DFT results

compound, case, theory, remark, result
hydroxylated wurtzite ZnO(0001) surface with 5.6 OH per nm² in bridge sites, "C atom (in C2H3O2; bonded to 2 O and C) of the adsorbed product of the step OH* + AcOH → OAc* + H2O, coverage 0.92 per nm²", r²SCAN ΔSCF on r²SCAN+rVV10 geometries, not checked against measurements; the slab has an unscreened polarization field; the product may have lower forms, C 1s BE shift due to initial-state effects (ref. C bound to 2 O and C in AcOH vapour) -1.47 eV
aminated (001) surface of monoclinic HfO2 with 3.8 bridging NH2 and 3.8 bridging OH groups per nm², "C atom (bonded to H, N and C; one of 2 alike) of intact adsorbed pyridine, coverage 0.95 per nm²", r²SCAN ΔSCF on r²SCAN+rVV10 geometries, "not checked against measurements; the surface is metastable, as it has a lower form", "initial-state part of the C 1s shift (relative to C bonded to H, N and C in gaseous pyridine) 0.58 eV"
bare h-La2O3(0001), "C atom (bonded to 3 H and C) of intact adsorbed acetic acid, coverage 0.83 per nm²", r²SCAN ΔSCF on r²SCAN+rVV10 geometries, "not checked against measurements; at best metastable, as a reacted form is lower", C 1s BE shift due to initial-state effects (ref. C bound to 3 H and C in AcOH vapour) -0.88 eV